Relaxed structures from a DFT study of the aqueous cleavage of the Ti-N bond of TiF3-NHTi(OH)3 (a cluster model of the oxidised surface of a nitride of Ti) by HCl; 3 further explicit waters, its parts already together

They can include metastable forms and fragments. Learned potentials proposed many of the starting structures.

The reactants' complex (1 Cl, 3 F, 11 H, 1 N, 6 O and 2 Ti atoms, singlet), relaxed in B3LYP-D4 in a continuum of water:
24
pbc="F F F"
O 2.013 1.636 0.441
Ti 0.914 0.671 -1.063
O 2.166 0.953 -2.307
O -0.426 1.805 -1.074
N 1.125 -0.881 0.308
Ti 0.017 -0.801 2.114
F 1.479 0.283 2.627
F -0.953 -2.177 1.317
F 0.103 -1.689 3.697
Cl -3.197 1.416 0.071
O -1.213 0.454 2.12
O -2.289 -1.431 -0.974
O -0.155 -0.68 -2.158
H 2.009 2.608 0.447
H 2.1 1.587 -3.043
H -1.349 1.744 -0.683
H -2.696 -0.581 -0.686
H 2.119 -0.933 0.564
H -1.922 -1.813 -0.15
H 0.311 -1.455 -2.516
H -1.917 0.738 1.465
H 1.892 1.325 1.373
H -1.034 -1.011 -1.731
H 0.904 -1.765 -0.159

The products' complex (1 Cl, 3 F, 11 H, 1 N, 6 O and 2 Ti atoms, singlet), relaxed in B3LYP-D4 in a continuum of water:
24
pbc="F F F"
O -1.43 0.522 0.624
Ti -0.383 1.441 -0.612
O -1.475 0.443 -2.12
O -0.727 3.094 -1.242
N 0.688 2.203 1.106
Ti 1.236 -2.025 1.361
F 2.106 -1.485 -0.233
F 1.904 -3.691 1.045
F 1.793 -0.416 2.047
Cl 0.817 -2.702 3.606
O -0.442 -1.92 0.781
O -0.929 -2.121 -1.997
O 1.129 0.761 -1.278
H -0.69 -2.201 -1.048
H -2.441 0.548 -2.093
H -1.396 3.695 -0.872
H -1.292 -0.551 -2.139
H 1.432 2.85 0.83
H 0.094 2.697 1.778
H -0.113 -2.328 -2.481
H -0.897 -1.018 0.776
H -1.646 0.867 1.505
H 1.532 -0.081 -0.946
H 1.131 1.419 1.601

An intermediate (1 Cl, 3 F, 11 H, 1 N, 6 O and 2 Ti atoms, singlet), relaxed in B3LYP-D4 in a continuum of water:
24
pbc="F F F"
O -1.419 -3.083 0.409
Ti -0.958 -1.361 0.061
O -2.131 0.082 0.134
O -0.719 -1.409 -1.721
N 0.997 -0.795 0.39
Ti 1.56 1.278 0.713
F 0.328 1.244 2.112
F 2.416 1.197 -0.897
F 2.948 0.673 1.703
Cl 2.057 3.544 1.051
O -0.114 1.791 -0.47
O 0.002 0.915 -3.021
O -1.015 -1.088 2.276
H -1.858 -3.387 1.22
H -2.643 0.248 0.942
H -0.465 -0.637 -2.283
H -0.617 1.287 -3.669
H 1.349 -1.288 1.218
H 0.869 0.92 -3.458
H -0.029 1.576 -1.437
H -0.975 1.386 -0.195
H -0.555 -1.757 2.809
H -0.605 -0.225 2.504
H 1.576 -1.11 -0.393

The products' complex (1 Cl, 3 F, 11 H, 1 N, 6 O and 2 Ti atoms, singlet), relaxed in B3LYP-D4 in a continuum of water:
24
pbc="F F F"
O 0.342 0.986 1.753
Ti 1.619 1.024 0.436
O 0.213 1.887 -0.92
O 2.715 2.446 0.26
N 3.019 0.091 1.808
Ti -2.449 -1.118 -0.321
F -4.042 -0.222 -0.514
F -1.613 0.125 -1.487
F -3.3 -2.616 0.322
Cl -0.473 -2.579 -0.739
O -3.104 -2.048 -2.417
O -1.841 -0.443 1.198
O 1.737 -0.37 -0.678
H -1.045 0.115 1.426
H -0.208 2.713 -0.631
H 3.393 2.557 -0.428
H -0.522 1.261 -1.16
H 3.926 -0.083 1.364
H 3.197 0.672 2.633
H -2.45 -2.689 -2.742
H -3.16 -1.375 -3.115
H 0.308 1.573 2.527
H 1.064 -1.095 -0.719
H 2.672 -0.811 2.145

The reactants' complex (1 Cl, 3 F, 11 H, 1 N, 6 O and 2 Ti atoms, singlet), relaxed in B3LYP-D4 in a continuum of water:
24
pbc="F F F"
O -1.867 -0.27 -2.178
Ti -0.571 0.544 -0.696
O 0.808 0.685 -1.829
O -1.185 2.221 -0.713
N 0.506 0.708 1.091
Ti 2.532 0.224 1.056
F 2.769 1.99 0.625
F 3.609 -0.315 -0.31
F 1.862 -1.532 1.218
Cl -3.033 -2.707 -0.675
O -0.206 -1.535 -0.409
O -2.285 0.014 0.528
O 3.307 0.24 2.678
H -2.379 -1.077 -1.906
H 1.385 -0.014 -2.178
H -3.009 0.662 0.549
H -1.435 -0.492 -3.02
H 0.031 0.136 1.797
H -2.704 -0.866 0.346
H -1.908 2.675 -0.251
H 0.478 -1.793 0.251
H -0.965 -2.165 -0.37
H 3.846 0.983 3
H 0.414 1.682 1.397
